First-principles data

We ran rev-vdW-DF2//r²SCAN+rVV10 on AlMe2Cl adsorbed on Si(100)-(2×1), with one Br on each dimer atom (coverage 0.85 per nm², reacted: split into AlCH3ClBr (with Br from the surface, unbound) and CH3 (on Si), 1 Al-C bond opened) (remark: not checked against measurements; counts from the monomer, though the vapour can be largely dimers; other products may be lower) and found that its reaction energy for chemisorption from the gas, with reaction at the surface (negative = exothermic) is -1.22 eV.

We ran r²SCAN+rVV10 on Hf(MeCp)2Me(OMe) adsorbed on bare W(110) (coverage 0.67 per nm², reacted: split into HfC13H17O (on W) and CH3 (on W), 1 Hf-C bond opened) (remark: this method missed its lab check; other products may be lower) and found that its reaction energy for chemisorption from the gas, with reaction at the surface (negative = exothermic) is -3.08 eV.

We ran RPBE-D3//r²SCAN+rVV10 on Br$_2$ on the bare p(2×2)-reconstructed Ge(100) surface with buckled dimers (coverage 0.78 per nm², reacted: split into 2 × Br (on Ge), 1 Br-Br bond opened) (remark: the same calculation in r2SCAN+rVV10 missed its lab check; other products may be lower) and found that its reaction energy for chemisorption from the gas, with reaction at the surface (negative = exothermic) is -3.57 eV.

When the HCl/InP(110) adsorption system with a bare substrate (coverage 0.68 per nm², reacted: split into Cl (on In) and H (on P), 1 Cl-H bond opened) is calculated with rev-vdW-DF2//r²SCAN+rVV10 (remark: the same calculation in r2SCAN+rVV10 missed its lab check; other products may be lower), the reaction energy for chemisorption from the gas, with reaction at the surface (negative = exothermic) is -1.24 eV.